Computed values

The (110) surface of V5MoFe4 (P4/mmm) (6.2 Å film) was studied in DFT-PBEsol, where its computed band gap equals 0.0 eV. A (111) film of Pt (about 9 Å thick, with Ni for the outermost Pt) was studied in WC, where its computed band gap equals 0.0 eV. rhombohedral LaPd$_{2}$Ga (R$\bar{3}$m) was studied in hybrid DFT (HSE06), where its computed band gap equals 0.0 eV. The (11-20) surface of ScAgSn (P-6m2) (11.7 Å film) was studied in hybrid DFT (HSE06), where its computed band gap equals 0.0 eV.